Calculated properties

We ran DD-RSH-CAM on rhenium substituting for gallium in alpha-Ga2O3 and found that its d_min(Re–O), q = +1 is 1.99 Å, its Δr(Re) from the lattice site, q = +1 is 0.09 Å, its d_min(Re–O), q = 0 is 2.05 Å and its Δr(Re) from the lattice site, q = 0 is 0.08 Å. We ran DFT (LDA) on Ca-doped rocksalt AlN with 12.5% cation substitution and charge-compensating vacancies on 4.17% of the nitrogen sites (zero external stress, random alloy modelled by one Al42Ca6N46 SQS) (remark: not checked against measurements) and found that its lattice parameter a is 4.136 Å. When substitutional Sn (on Si) at the (131) twin interface in Strukturbericht C54 TiSi2 (solute density 1.37 per nm², axis labels chosen so that a < b < c) is calculated with LAK + Landauer transport (remark: the same calculation in r2SCAN missed its lab check on pure metals' clean boundaries; may not be converged), the impurity-induced excess boundary resistance (resistance × area) is -0.19 fΩ m², the specific resistance is 1.72 fΩ m², the mean electron reflection probability is 52.0 % and the Landauer conductance per unit area is 0.3017 ×10¹⁵ S/m². We ran DFT-PBEsol on P in place of Al at the IrAl(110) / TaN(0001) (WC-type, Ta-terminated) coincidence interface (interfacial solute density of one atom per 1.14 nm², 9:16 surface cells in coincidence at 5.9°, TaN side strained by -0.4% and -4.2%) (remark: not checked against measurements; an idealized interface, with no sites tried inside the TaN) and found that its E_seg,min (from a substitutional site in bulk IrAl, negative if bound) is -1.94 eV. We ran DFT-PBEsol on the band of the in-plane vibration of H bonded to three Ru (the lower in wavenumber of 2 such; one mode per cell) at the reacting site after the step C5H5* → C5H4* + H* (earlier: Cp is adsorbed alone) on Ru(0001) with no preadsorbed species (simulation cell of 1.0 nm²) (remark: such values missed their lab check in r2SCAN+rVV10; the product may have lower forms) and found that its ω_harm is 762 cm^-1. When gallium substituting for zirconium neighboring niobium substituting for zirconium in m-ZrO2 (charge -1, spin 1/2, about C1 symmetry, nucleus: O with 1 Nb at 2.00 Å and 2 Zr at 2.10 to 2.14 Å, 2.0 Å from the atom with the most spin) is calculated with DFT-HSE06 (remark: the sign means little, as η is near 1), the electric quadrupole interaction constant eQV_zz/h of O-17 is -1.43 MHz and the nuclear quadrupole coupling asymmetry η is 0.90. When a parallel bilayer of GaSe-type AlSe on PtSe2 in AbC AbbA stacking (sites lettered from the bottom, anions in capitals, strained to a common lattice) is calculated with rev-vdW-DF2 with spin-orbit coupling (remark: not checked against measurements), the valence band edge E_v relative to the upper vacuum level (at fractional position 0.25 along the line from Γ to K) is -5.320 eV, the layer-resolved VBM weight (layer 1, numbered bottom to top) is 78 %, the layer-resolved VBM weight (layer 2, numbered bottom to top) is 22 %, the E_CBM − E_vac(top) at 0.48 of the way from Γ to M is -4.260 eV, the fraction of the CBM probability density in layer 1 from the bottom is 95 % and the fraction of the CBM probability density in layer 2 from the bottom is 5 %. When an ordered alloy with P on 1 of 16 Mo sites in Mo in Im-3m (neutral Mo15P cell of symmetry Pm-3m, in tension along [100], other stresses relaxed) is calculated with DFT-PBEsol, the true tensile stress at 12.5% strain is 23.9 GPa, the true tensile stress at 13.8% strain is 23.6 GPa and the true tensile stress at 15% strain is 22.5 GPa. When a Ga atom (bonded to 4 O at 1.80 to 1.89 Å; 3.4 Å from the defect's centre; 3.4 Å into the amorphous InGaZnO4 from the interface) at an O vacancy with added F (charge +1; 4.0 Å into the amorphous InGaZnO4 from the interface) in a stack of SiO2 on InGaZnO4 (both amorphous, model 2) is calculated with PBEsol ΔSCF on HSE06 geometries (remark: atoms' shifts narrowly missed their lab check; one small model of the interface; includes a wider rearrangement of the stack; atoms move off their sites), the ΔE_B(Ga 2p) relative to the same atom in the defect-free system is 0.28 eV, the ΔE_B^initial(Ga 2p) vs. the same atom without the defect is 0.29 eV and the final-state (screening) contribution to the Ga 2p binding energy shift relative to the same atom in the defect-free structure is -0.01 eV. We ran rev-vdW-DF2 on the band of the symmetric C-H stretch of CH3 bonded to N (2 modes per cell) at the reacting site after the step SiMe3(NMe2) → SiMe3* + NMe2* on bare buckled-dimer Si(100)-p(2×2) surface (simulation cell of 1.2 nm²) (remark: not checked against measurements; the product may have lower forms) and found that its infrared intensity per cell for polarization perpendicular to the surface is 20 km/mol. We ran rev-vdW-DF2 on HI/Ir(111) with 1.9 EtCp nm⁻² preadsorbed (A = 1.61 nm²) (remark: this method missed its lab check on clean surfaces) and found that its binding energy to the surface (negative if bound) is -0.47 eV. When a C atom (in CH3In; bonded to 3 H and In) of reacted InMe3 (split into CH3ClIn (with Cl from the slab, on Si) and C2H6 (with no bond to the surface)) on Cl/Si0.5Ge0.5(100)-(2×1) with two Cl per dimer, one on each atom (θ = 0.82 nm⁻²) is calculated with r2SCAN+rVV10 (remark: one random arrangement of the alloy; other products may be lower), the r(C-H) is 1.09 Å, the r(C-In) is 2.14 Å and the Δz above the uppermost heavy atom of the adsorbate-free surface is 2.2 Å.